- Ti₄Pd (space group I4/mmm): vdW-DF2 calculated band gap 0.0 eV
- ZnCd₄S₄Se (space group P1): hybrid DFT (HSE06) lattice constant a 5.852 Å, lattice constant b 7.139 Å, lattice constant c 7.156 Å, density 4.808 g/cm³, mean distance to the nearest neighbour 2.464 Å, shortest distance from S to its first shell of neighbours 2.358 Å
- Na₂PdS₂ (space group Cmc2₁): DFT (r2SCAN) hole mass (harmonic mean over directions) 1.702 m_e
- Ag2N2C2SO (space group Pm): TASK calculated band gap 2.8 eV
- 1T-PtSe2 (space group P-3m1), +1.5% biaxial strain in the (0001) plane: r²SCAN+D3(BJ) lowest optical phonon at the zone centre (negative if imaginary) 171.2 cm⁻¹
- VHg (space group P21/m): SCAN+rVV10 density of states within about 0.2 eV of the Fermi level 0.746 states/eV per atom, mean Fermi velocity 3.812 10⁵ m/s
- Hg2Cd5S4Se3 (space group R3m): DFT (r2SCAN) mean electron mass 0.07 m_e
- SnGe4C (space group Cm): DFT (r2SCAN) density of states within about 0.2 eV of the Fermi level 0.088 states/eV per atom
- Cr6N (space group P-31m): DFT (PBEsol) density of states within about 0.2 eV of the Fermi level 1.135 states/eV per atom
- MnCu₂Sn (space group I4/mmm): OFR2 (remark: not the ground state) net moment 0.0 μB/atom; vs measured: MnCu2Sn (Heusler, Fm-3m): saturation moment per atom 1.03 μB (0 K)
- In3AlP2Sb2 (space group Amm2), +1% uniaxial strain along [100]: DFT (r2SCAN) longest distance from P to its first shell of neighbours 2.614 Å, mean transverse strain -0.264 %
- Pd₇Ag₄ (space group C2/m): EAM (force field) volume 15 Å³/atom